First-principles data

crystal; space group; system; theory; result
NiIr; Pmmm; 3 + 3 superlattice; DFT (PBE); V/N 12.9 A^3/atom
CoNiCu2Al4; P4/mmm; 1 + 1 superlattice; DFT (PBE); "D_calc 5.814 g cm⁻³; mean nearest-neighbour (NN) spacing 2.514 angstrom; cell parameter a 2.907 angstrom; lattice parameter c 11.92 angstrom; mean bond length at the Co site for 8-fold coordination 2.478 angstrom; mean bond length at the Ni site for 8-fold coordination 2.503 angstrom"